When Al2B3P4As [R3m] is calculated with MACE-MPA-0 (machine-learned potential), the formation energy is -0.19 eV per atom.

When tetragonal Al2CuAgTe4 [I-42m] is calculated with SOGGA, the formation energy is -0.22 eV per atom.

We ran HSE06 on double perovskite CdBa2TeO6 and found that its formation energy is -1.98 eV per atom.

When tetragonal Rb4OBr2 [I4/mmm] is calculated with LDA, the formation energy is -1.77 eV per atom.

We ran HSE06 on rhombohedral Pt2V3Nb3 [R32] (remark: doubtful: it includes the strain energy of another functional's geometry) and found that its formation energy is -0.47 eV per atom.

We ran HSE06 on orthorhombic RuNb3 [Immm] (remark: doubtful: it includes the strain energy of another functional's geometry) and found that its formation energy is -0.30 eV per atom.

We ran LDA on HgZnSSe [Cm] (remark: doubtful: it includes the strain energy of another functional's geometry) and found that its formation energy is -0.46 eV per atom.

We ran HSE06 on Ti6PdSb [Pm-3] and found that its formation energy is -0.40 eV per atom.